Computed values

When a neutral O vacancy (V(O)) (4-fold site) in M-type TaLuO4 (C2/c) (24-atom supercell, elemental reference states) is calculated with MACE-MPA-0 (machine-learned potential), the formation enthalpy is 6.11 eV.

When a neutral Br vacancy in a sheet of CaBr2 (36-atom cell, Br-rich) is calculated with DFT (PBE), the formation enthalpy is 4.08 eV.